* Ba₄AgAu (space group P4/mmm): r²SCAN magnetic moment per atom 0.04 μB/atom
* Rh2VGe (space group I4/mmm): r²SCAN magnetic moment per atom 0.33 μB/atom